Simulation summary

Q: What does LAK give for monoclinic NbSi3C2Ge2 in Cm?
A: The density of states within about 0.2 eV of the Fermi level is 0.160 states/eV per atom.

Task: estimate the LDA result for trigonal Hg6S2Se3Te in P3m1 ((0001) plane strained biaxially by +2%, remaining dimensions unchanged).
Answer: energy relative to the unstrained cell 8.488 meV/atom and mean in-plane stress, positive in tension 2.351 GPa

Q: What does r²SCAN give for orthorhombic HfTa2Si6 in C222?
A: The volume is 15 Å³ per atom.

Task: estimate the PBEsol result for monoclinic InZnSiN3 in Cc ((001)-plane biaxial strain: +1.2%).
Answer: electron effective mass 0.22 electron masses